Simulation summary

| Formula | Symmetry | Case | Functional | Remark | Formation energy ΔEf with the Fermi level at the center of the bandgap [eV] | Stable charge state q at midgap EF [e] | Formation energy in the +3 charge state with the Fermi level at the valence band maximum [eV] | Formation energy in the +1 charge state with the Fermi level at the valence band maximum [eV] |
|---|---|---|---|---|---|---|---|---|
| cubic Sc2O3 | Ia-3, no. 206 | As interstitial (As_i), each chemical potential set to the energy per atom of the pure element | hybrid DFT (HSE06) | a lower state may be missing; not checked against measurements | 5.14 | 1 | -3.40 | 2.28 |